Calculated properties

| Crystal | Space group | System | Method | Remark | Result |
|---|---|---|---|---|---|
| Sn in place of one Al atom 2.8 Å below the Al-terminated RuAl(100) surface | - | - | rev-vdW-DF2 | - | height of Sn above the clean surface's top atoms -2.78 Å; displacement of Sn from the lattice site 0.04 Å; distance from Sn to the nearest Ru 2.63 Å; distance from Sn to the nearest Al 2.91 Å; Bader charge of Sn 0.53 e; largest displacement of a host atom 0.13 Å |
| alpha-aluminum oxide | - | iron substituting for aluminum ($\mathrm{Fe_{Al}}$), +2 charge state with 3 unpaired e⁻ | hybrid DFT (HSE06) | - | on-site force constant of Fe (softest direction) 33.4 eV/Å²; on-site force constant of Fe (intermediate direction) 35.3 eV/Å²; on-site force constant of Fe (stiffest direction) 35.3 eV/Å² |
| amorphous In-Zn oxide (In:Zn = 5:1) | - | Zn atom (neighbours O at 1.93, 1.97, 2.00 and 2.13 Å; nearest metal Zn at 3.00 Å; 4.0 Å from the defect) at interstitial H (charge 0; as H on metal; nearest metals Zn at 1.7 Å, In at 2.1 Å, In at 3.0 Å, In at 3.1 Å and In at 3.2 Å) | HSE06 on r2SCAN geometries | a learned potential made the glass; the structure isn't a minimum in HSE06; this form is never the stable one in HSE06 | net s spin on the atom (in its PAW sphere) -0.002 electrons; net p spin on the atom (in its PAW sphere) 0.005 electrons; net d spin on the atom (in its PAW sphere) 0.012 electrons |
| monoclinic ZrO2 | P21/c | C on O's site next to Nb on Zr's site, charge -1, at a 4-fold site of O, C1 symmetry | PBEsol at r2SCAN's lattice | - | bond length C-Nb (at the defect) 1.948 Å |